First-principles data

monoclinic HfO₂ (space group P2₁/c), Ir_Hf, M_tot = 0 μ_B at q = -5, M_tot = 1 μ_B at q = -6, metastable state at q = -5
functional: DD-r2SCAN
remark: the same atoms are lower as another defect; an unsure charge correction
mass-weighted atomic displacement between the relaxed -5 and -6 charge states: 5.00 amu^½ Å
peak atomic displacement for the -5/-6 charge-state pair: 0.40 angstrom

diamond cubic Si (space group Fd-3m), Ge on Si's site next to a vacancy of Si, net spin 1 μB at charge -1 and 0 μB at charge -2, in a metastable form at charge -1
functional: DFT (r2SCAN)
remark: one charge would lose its carrier to a band
mass-weighted atomic displacement between the relaxed -1 and -2 charge states: 6.00 amu^½ Å
peak atomic displacement for the -1/-2 charge-state pair: 0.73 angstrom

4H-SiC (space group P6₃mc), Hg_Si, at a hexagonal (h) Si lattice site, total spin moment 1 μB in the -1 charge state and 0 μB in the -2 charge state
functional: hybrid DFT (HSE06)
mass-weighted atomic displacement between the relaxed -1 and -2 charge states: 0.96 amu^½ Å
peak atomic displacement for the -1/-2 charge-state pair: 0.05 angstrom

wurtzite GaN (space group P6₃mc), As_N-Hᵢ pair, M_tot = 1 μ_B at q = 0, M_tot = 0 μ_B at q = -1, metastable state at q = 0
functional: hybrid DFT (HSE06)
remark: one charge is never the lowest (negative U)
mass-weighted atomic displacement between the relaxed 0 and -1 charge states: 1.81 amu^½ Å
peak atomic displacement for the 0/-1 charge-state pair: 0.19 angstrom

β-Si3N4 (space group P63/m), interstitial Au, net spin 1 μB at charge -2 and 0 μB at charge -3
functional: DD-r2SCAN
remark: one charge is never the lowest (negative U)
mass-weighted atomic displacement between the relaxed -2 and -3 charge states: 1.42 amu^½ Å
peak atomic displacement for the -2/-3 charge-state pair: 0.13 angstrom

alpha-Ge, Bi_Ge-v_Ge pair, spin-polarized, total moment 1 μB at charge state -2 and 0 μB at charge state -3
functional: DD-r2SCAN
remark: depends on the cell's size
mass-weighted atomic displacement between the relaxed -2 and -3 charge states: 1.49 amu^½ Å
peak atomic displacement for the -2/-3 charge-state pair: 0.06 angstrom

quartz (SiO₂) (space group P3₂21), P_Si, spin-polarized, total moment 0 μB at charge state +1 and 1 μB at charge state 0
functional: hybrid DFT (HSE06)
remark: one charge is never the lowest (negative U)
mass-weighted atomic displacement between the relaxed +1 and 0 charge states: 4.71 amu^½ Å
peak atomic displacement for the +1/0 charge-state pair: 0.54 angstrom

interstitial H near the interface of amorphous HfO2 on amorphous InGaZn4O7, 0.7 Å into the amorphous HfO2 from interface 2, bonded to 1 O at charge +1, bonded to 1 In + 1 Zn at charge -1
functional: hybrid DFT (HSE06)
remark: one site in one model; one charge is only metastable; its depth differs with its charge; this method missed its lab check; includes rebonding
ΔQ between the relaxed geometries of charge states +1 and -1: 10.4 amu^½ Å